* orthorhombic GaIn2P3 (Pmm2), neutral indium vacancy (V_In) (site 1 of 3), 24-atom host supercell: DD-r²SCANH (remark: doubtful: the moment doesn't fit the electron count, so bands are partly filled on this k-mesh) calculated width of the largest electronic gap close to E_F 0.726 eV, calculated HOMO-LUMO gap 0.000 eV, total magnetic moment per cell 1.5 μB, maximum local spin moment 0.240 μB
* rhombohedral CrRbSe2 (R3m): DFT-PBEsol modulus of rigidity (Hill average) 28.25 GPa, Hill-averaged Young's modulus 71.04 GPa, c11 87.03 GPa, c12 31.11 GPa, c13 27.87 GPa, c33 91.53 GPa